Computed values

gas-phase reaction HfF4⁻ → HfF3⁻ + F / ωB97M-V//ωB97X-D3(BJ) (remark: not checked against measurements) / fragmentation energy at 0 K: 6.08 eV
gas-phase dissociation SiHMeCl2⁺ → SiHCl2⁺ + CH3 / ωB97M-V//ωB97X-D3(BJ) (remark: not checked against measurements) / fragmentation energy at 0 K: 1.14 eV
gas-phase unimolecular decomposition of the CHFCl cation to CHCl + F⁺ / ωB97M-V//ωB97X-D3(BJ) (remark: not checked against measurements; a ground state's spin is unsure) / fragmentation energy at 0 K: 13.90 eV
bond cleavage in isolated C2H3⁻ giving CH2 + CH⁻, parent molecule: vinyl radical / ωB97M-V//ωB97X-D3(BJ) (remark: not checked against measurements) / fragmentation energy at 0 K: 6.51 eV
gas-phase unimolecular decomposition of the YCl3(AsH3) cation to YCl2(AsH3) + Cl⁺ / ωB97M-V//ωB97X-D3(BJ) (remark: not checked against measurements) / fragmentation energy at 0 K: 9.09 eV
the gas-phase dissociation iBu⁺ (rearranged) → iPr + CH2⁺, parent molecule: isobutyl radical / ωB97M-V//ωB97X-D3(BJ) (remark: not checked against measurements) / fragmentation energy at 0 K: 8.02 eV
the gas-phase dissociation MoMeCl4⁻ → MoMeCl3⁻ + Cl / ωB97M-V//ωB97X-D3(BJ) (remark: not checked against measurements) / fragmentation energy at 0 K: 3.44 eV
fragmentation of gaseous ZrCl(OH)⁺ to Zr(OH)⁺ and a neutral Cl atom / ωB97M-V//ωB97X-D3(BJ) (remark: not checked against measurements) / fragmentation energy at 0 K: 4.69 eV
gas-phase unimolecular decomposition of the SnCl2I2 cation to SnClI2 + Cl⁺ / ωB97M-V//ωB97X-D3(BJ) (remark: not checked against measurements) / fragmentation energy at 0 K: 6.77 eV
gas-phase dissociation TiEtCl3⁺ → TiCl3 + C2H5⁺ / ωB97M-V//ωB97X-D3(BJ) (remark: not checked against measurements; unsure, as CCSD(T) disagrees) / fragmentation energy at 0 K: 0.66 eV
gas-phase dissociation Ga(EtCp)Me2⁻ → GaMe2 + EtCp⁻ / ωB97M-V//ωB97X-D3(BJ) (remark: not checked against measurements) / fragmentation energy at 0 K: 1.34 eV
gas-phase dissociation CF3SF5⁺ (in loosely held pieces) → SF4CF3 + F⁺, parent molecule: trifluoromethylsulfur pentafluoride / ωB97M-V//ωB97X-D3(BJ) (remark: not checked against measurements) / fragmentation energy at 0 K: 11.50 eV
the gas-phase dissociation AsFBr⁻ → AsF + Br⁻ / ωB97M-V//ωB97X-D3(BJ) (remark: not checked against measurements; a ground state's spin is unsure) / fragmentation energy at 0 K: 1.01 eV
gas-phase dissociation ZrCl(NMe2)⁻ → ZrCl⁻ + NMe2 / ωB97M-V//ωB97X-D3(BJ) (remark: not checked against measurements) / fragmentation energy at 0 K: 3.76 eV
the gas-phase dissociation RuCpCl⁻ → RuCp + Cl⁻ / ωB97M-V//ωB97X-D3(BJ) (remark: not checked against measurements; a ground state's spin is unsure) / fragmentation energy at 0 K: 2.13 eV
gas-phase dissociation SnCl2(OMe)⁺ → SnCl(OMe) + Cl⁺ / ωB97M-V//ωB97X-D3(BJ) (remark: not checked against measurements) / fragmentation energy at 0 K: 6.45 eV
gas-phase dissociation Sn(CH2SiMe3)Cl3⁻ → Sn(CH2SiMe3)Cl2 + Cl⁻ / ωB97M-V//ωB97X-D3(BJ) (remark: not checked against measurements) / fragmentation energy at 0 K: 1.96 eV
gas-phase OH elimination from InF(OH)⁻ yielding InF⁻ / ωB97M-V//ωB97X-D3(BJ) (remark: not checked against measurements) / fragmentation energy at 0 K: 4.10 eV
gas-phase dissociation Cu(acac)(CNMe)⁻ → Cu(CNMe)⁻ (as loosely held pieces) + acac, CNMe: methyl isocyanide, acac: acetylacetonato / ωB97M-V//ωB97X-D3(BJ) (remark: not checked against measurements; the ion is at best metastable; a dipole-bound anion wouldn't show in this basis) / fragmentation energy at 0 K: 3.50 eV
gas-phase reaction SiClI2⁻ → SiI2⁻ + Cl / ωB97M-V//ωB97X-D3(BJ) (remark: not checked against measurements) / fragmentation energy at 0 K: 4.43 eV
gas-phase dissociation BMe2(PH3)⁺ → BMe(PH3)⁺ (rearranged) + CH3 / ωB97M-V//ωB97X-D3(BJ) (remark: not checked against measurements; a structure keeps a stray imaginary mode) / fragmentation energy at 0 K: 4.17 eV
unimolecular decomposition of the isolated AlCl2(OH2) cation to AlCl2 + H2O⁺ / ωB97M-V//ωB97X-D3(BJ) (remark: not checked against measurements) / fragmentation energy at 0 K: 7.09 eV
gas-phase dissociation Mo(O2CH)2⁺ → Mo(O2CH) + O2CH⁺ (rearranged) / ωB97M-V//ωB97X-D3(BJ) (remark: not checked against measurements) / fragmentation energy at 0 K: 5.01 eV
gas-phase dissociation GeF4(NHMe2)⁺ (in loosely held pieces) → GeF3(NHMe2) + F⁺ / ωB97M-V//ωB97X-D3(BJ) (remark: not checked against measurements) / fragmentation energy at 0 K: 13.79 eV
gas-phase dissociation SnMe(NH2)2⁻ → Sn(NH2)2 + CH3⁻ / ωB97M-V//ωB97X-D3(BJ) (remark: not checked against measurements) / fragmentation energy at 0 K: 2.61 eV
gas-phase dissociation Ta(NtBu)F⁺ → Ta(NtBu) + F⁺ / ωB97M-V//ωB97X-D3(BJ) (remark: not checked against measurements) / fragmentation energy at 0 K: 16.38 eV
the gas-phase dissociation SiCpMe⁺ → SiCp + CH3⁺ / ωB97M-V//ωB97X-D3(BJ) (remark: not checked against measurements) / fragmentation energy at 0 K: 5.63 eV
gas-phase dissociation ZnCl(hmds)⁺ → Zn(hmds) + Cl⁺, hmds: bis(trimethylsilyl)amido / ωB97M-V//ωB97X-D3(BJ) (remark: not checked against measurements) / fragmentation energy at 0 K: 9.33 eV
the gas-phase dissociation CuI⁺ → Cu⁺ + I / ωB97M-V//ωB97X-D3(BJ) (remark: not checked against measurements; includes a large, rough spin-orbit shift) / fragmentation energy at 0 K: 1.73 eV
gas-phase reaction SnH2I2⁻ → SnHI2⁻ + H / ωB97M-V//ωB97X-D3(BJ) (remark: not checked against measurements) / fragmentation energy at 0 K: 1.35 eV
gas-phase dissociation YH(OMe)2⁺ (rearranged) → YH(OMe) + OCH3⁺ (rearranged) / ωB97M-V//ωB97X-D3(BJ) (remark: not checked against measurements) / fragmentation energy at 0 K: 4.72 eV
fragmentation of gaseous Si(O)H(OH)⁺ to SiH(OH)⁺ and a neutral O atom / ωB97M-V//ωB97X-D3(BJ) (remark: not checked against measurements) / fragmentation energy at 0 K: 4.47 eV